Crystal, Space group, Case, Functional, Result
Ag2 Au1 In1, "I4/mmm, no. 139", -, r²SCAN, volume per atom 18.4 Å3/atom
ordered W0.5Mo0.5Ge0.5Si1.5, "P4mm, no. 99", "neutral molybdenum-on-tungsten antisite defect, supercell of 24 atoms", optB88-vdW, density of states within about 0.4 eV of the Fermi energy 0.154 states/eV per atom